HSE gives a thin (100)-oriented layer of HfScMg (approximately 8 Å thick, with In on the outermost Mg sites) a mean density of states in a window of roughly ±0.2 eV centred on E_F of 0.781 states/eV per atom.
GGA-PBEsol predicts that the (010) orthorhombic GaNiAg2F8 surface (space group Cmmm) (3.7 Å slab) has a mean density of states in a window of roughly ±0.2 eV centred on E_F of 0.584 states/eV per atom and a largest on-site spin moment of 1.290 μ_B.
r²SCAN predicts that the (110) surface of HfPdAgAl (space group F-43m) (6.8 Å film) (remark: doubtful) has a mean density of states in a window of roughly ±0.2 eV centred on E_F of 0.682 states/eV per atom.
r²SCAN gives the (010) surface of Mo2P3As (space group Cm) (6.3 Å film) a mean density of states in a window of roughly ±0.2 eV centred on E_F of 0.772 states/eV per atom.
GGA-PBEsol gives tetragonal Cu3PdPt2 (space group P4/mmm) a mean density of states in a window of roughly ±0.2 eV centred on E_F of 0.997 states/eV per atom, an isotropic shear modulus μ (Hill approximation) of 63.95 GPa, a Hill Young's modulus E_H of 174.3 GPa, a C11 of 311.6 GPa, a C12 of 153.6 GPa and a C13 of 190.9 GPa.
HSE gives the (100) tetragonal Pd2YGe2 surface (space group I4/mmm) (8.4 Å slab) a mean density of states in a window of roughly ±0.2 eV centred on E_F of 0.457 states/eV per atom.
r²SCAN+SOC predicts that the (110) tetragonal Cu2Au3Ge surface (space group P4/mmm) (6.6 Å slab) has a mean density of states in a window of roughly ±0.2 eV centred on E_F of 0.393 states/eV per atom.
HISS predicts that monoclinic InPt2Ca2 (space group C2/c) has a mean density of states in a window of roughly ±0.2 eV centred on E_F of 0.285 states/eV per atom.
DFT-LDA gives a thin (110)-oriented layer of ZnBa2 (roughly 12 angstroms thick) a mean density of states in a window of roughly ±0.2 eV centred on E_F of 1.114 states/eV per atom.
r²SCAN gives the (010) orthorhombic dicopper tin trisulfide surface (space group Imm2) (22.8 Å slab) a mean density of states in a window of roughly ±0.2 eV centred on E_F of 0.036 states/eV per atom.
HSEsol gives tetragonal Cr2MoW3 (space group P4/mmm) a mean density of states in a window of roughly ±0.2 eV centred on E_F of 0.313 states/eV per atom.
r²SCAN predicts that the (110) tetragonal PtIr3 surface (space group P4/mmm) (7.7 Å slab) has a mean density of states in a window of roughly ±0.2 eV centred on E_F of 1.262 states/eV per atom.
vdW-DF-C09 predicts that the (101) tetragonal Cu2La2Mg surface (space group P4/mbm) (3.5 Å slab) has a mean density of states in a window of roughly ±0.2 eV centred on E_F of 1.459 states/eV per atom.
GGA-PBEsol gives the (101) tetragonal Cu2Ag2Co surface (space group I4/mmm) (8.1 Å slab) a mean density of states in a window of roughly ±0.2 eV centred on E_F of 0.752 states/eV per atom, a DOS spin polarization near E_F of -53.62 % and a largest on-site spin moment of 1.607 μ_B.
HSE gives the (110) tetragonal Ag5ScY4 surface (space group P4/mmm) (5.0 Å slab) a mean density of states in a window of roughly ±0.2 eV centred on E_F of 0.814 states/eV per atom.
r²SCAN predicts that the (11-20) rhombohedral Cu2Ru3TaTi4 surface (space group R3m) (8.7 Å slab) has a mean density of states in a window of roughly ±0.2 eV centred on E_F of 0.825 states/eV per atom.
DFT-LDA predicts that the (100) tetragonal MnMgP surface (space group P4/nmm) (5.6 Å slab) has a mean density of states in a window of roughly ±0.2 eV centred on E_F of 0.821 states/eV per atom, a DOS spin polarization near E_F of -1.40 % and a largest on-site spin moment of 2.967 μ_B.
MVS gives the (11-20) rhombohedral AuSb surface (space group R-3m) (6.1 Å slab) a mean density of states in a window of roughly ±0.2 eV centred on E_F of 0.550 states/eV per atom.
GGA-PBEsol gives rhombohedral Zn2AgBa (space group R-3m) a mean density of states in a window of roughly ±0.2 eV centred on E_F of 0.664 states/eV per atom, an average Fermi velocity of 5.176 10⁵ m/s, an isotropic shear modulus μ (Hill approximation) of 14.52 GPa, a Hill Young's modulus E_H of 39.28 GPa, a C11 of 93.08 GPa and a C12 of 45.02 GPa.
HSE predicts that the (100) tetragonal InPt8 surface (space group I4/mmm) (12.6 Å slab) has a mean density of states in a window of roughly ±0.2 eV centred on E_F of 0.768 states/eV per atom.
r²SCAN predicts that the (010) orthorhombic Sn4InSr surface (space group Immm) (14.0 Å slab) has a mean density of states in a window of roughly ±0.2 eV centred on E_F of 0.411 states/eV per atom.
HSE predicts that the (11-20) surface of Ta4Mo3 (space group R3m) (4.5 Å film) has a mean density of states in a window of roughly ±0.2 eV centred on E_F of 0.981 states/eV per atom.
HSE gives the (110) orthorhombic Al8Cu3Ag2 surface (space group Cmmm) (20.5 Å slab) a mean density of states in a window of roughly ±0.2 eV centred on E_F of 0.230 states/eV per atom.
GGA-PBEsol predicts that hexagonal InPt2Ba (space group P63/mmc) (remark: doubtful) has a mean density of states in a window of roughly ±0.2 eV centred on E_F of 0.406 states/eV per atom.